Computed values

Task: estimate the r²SCAN result for HfIrPt2 (P4/mmm).
Answer: shear modulus 134 GPa, Young's modulus 345 GPa, Poisson ratio 0.29, density 20 g/cm³, hydrostatic bulk modulus 268 GPa and universal anisotropy index 0.25

Task: estimate the r²SCAN result for ScMo$_2$B$_2$ (P4/mbm).
Answer: energy of formation -0.46 eV per atom

Q: What does r²SCAN give for HoAu$_2$ (I4/mmm)?
A: The unscreened plasma energy of free electrons is 5.11 eV, the least unscreened plasma energy over polarisations is 5.03 eV, the lowest plasmon is 11.19 eV, the sunlight absorbed by an opaque piece is 47 %, the daylight through a 10 nm film is 24 % and the width of hyperbolic range is 0.00 eV.

Task: estimate the r²SCAN result for HfMnAl5 (P4/mmm).
Answer: theoretical band gap 0.00 eV

Q: What does r²SCAN give for SrZn$_3$ (Pnma)?
A: The nearest neighbours (Zn–Zn) is 2.52 Å and the nearest neighbours (Sr–Zn) is 3.19 Å.

Q: What does r²SCAN give for CaSc$_4$ (I4/mmm)?
A: The field gradient Vzz (Ca) is -1.67 ×10²¹ V/m², the field gradient's asymmetry (Ca) is 0.00, the quadrupole coupling size (Ca) is 1.65 MHz and the highest NQR line (Ca) is 0.354 MHz.

Task: estimate the r²SCAN result for Cu2Ag5 (C2/m).
Answer: states at the Fermi level 0.27 per eV per atom

Task: estimate the r2SCAN + spin-orbit coupling result for GeBrF (P2$_1$/m).
Answer: valence spin splitting 0.00 meV, valence spin splitting coefficient α 0.00 eV Å, conduction spin splitting 0.00 meV and conduction spin splitting coefficient α 0.00 eV Å

Q: What does r²SCAN give for Sc$_3$Zr$_3$FeSb$_2$ (P$\bar{6}$2m)?
A: The permittivity at 633 nm (ε1) is 1.2 and the permittivity at 633 nm (ε2) is 18.

Q: What does HSE give for KNaAgF$_6$ (C2)?
A: The theoretical band gap is 2.21 eV.

Task: estimate the r²SCAN result for Mg$_5$Pd$_2$Ga$_5$ (C2/m).
Answer: permittivity at 633 nm (ε1) -14 and permittivity at 633 nm (ε2) 22

Q: What does r²SCAN give for Ba$_2$Al$_2$Ge$_3$ (C2/m)?
A: The interband ε2 (3 eV) is 16 and the interband ε2 (5 eV) is 7.9.

Task: estimate the r²SCAN result for chalcopyrite AgAlSe$_2$ (I$\bar{4}$2d).
Answer: distance to the next valence band 0.20 eV

Task: estimate the r2SCAN+rVV10 result for RbNaAsS$_3$ (C2/m).
Answer: energy above hull 69 meV/atom, cohesive energy 3.23 eV/atom and density 2.70 g/cm³

Task: estimate the r²SCAN result for NH$_4$AgCl$_3$ (P$\bar{4}$m2).
Answer: resistivity times mean free path along worst axis 30.7 ×10⁻¹⁶ Ω m²

Task: estimate the r2SCAN + spin-orbit coupling result for AcAgS2 (P-421m).
Answer: valence spin splitting 0.00 meV, conduction spin splitting 0.00 meV and conduction spin splitting coefficient α 0.07 eV Å